First-principles data

- gas-phase dissociative ionization e⁻ + BMeF2 → BMeF⁺ + F + 2 e⁻: PBE0-D3(BJ)//ωB97X-D3(BJ) (remark: not checked against measurements) thermochemical threshold Eth(0 K) 14.20 eV
- the gas-phase dissociative ionization e⁻ + AlOCl → AlCl⁺ + O + 2 e⁻: ωB97M-V//ωB97X-D3(BJ) (remark: not checked against measurements) thermochemical threshold Eth(0 K) 13.46 eV
- electron-impact fragmentation of MoO2(OH)2 gas into the cation MoO(OH)2⁺ and the atomic anion O⁻: CCSD(T)//ωB97X-D3(BJ) (remark: not checked against measurements; some of this molecule's thresholds have a large triples correction) thermochemical threshold Eth(0 K) 13.14 eV
- the gas-phase dissociative electron attachment e⁻ + TiF4(CO) → TiF4⁻ + CO: PBE0-D3(BJ)//ωB97X-D3(BJ) (remark: not checked against measurements) thermochemical threshold Eth(0 K) -1.44 eV
- Br⁻ production by DEA to gas-phase MoBr2(CO)3 with MoBr(CO)3 as the neutral fragment: B2GP-PLYP-D3(BJ)//ωB97X-D3(BJ) (remark: not checked against measurements; a ground state's spin is unsure) thermochemical threshold Eth(0 K) -0.61 eV
- gas-phase dissociative ionization e⁻ + Si(iPr)4 → Si(iPr)3 + iPr⁺ + 2 e⁻: PBE0-D3(BJ)//ωB97X-D3(BJ) (remark: not checked against measurements) thermochemical threshold Eth(0 K) 10.64 eV
- gas-phase ion-pair formation e⁻ + ZnCl(OEt) → Zn(OEt)⁺ + Cl⁻ + e⁻: r²SCAN-D4//ωB97X-D3(BJ) (remark: not checked against measurements) thermochemical threshold Eth(0 K) 9.10 eV
- gas-phase dissociative ionization e⁻ + IMe → C4H5N2 (SMILES C[N+]1=[C-][N]C=C1) + CH3⁺ + 2 e⁻, parent molecule: 1,3-dimethylimidazol-2-ylidene: r²SCAN-D4//ωB97X-D3(BJ) thermochemical threshold Eth(0 K) 13.01 eV